According to vdW-DF2, Zn3In3AsP2Te3 (Cm) has an energy of mixing from ZnInAsTe and ZnInPTe in the R3m structure of 0.235 meV/atom.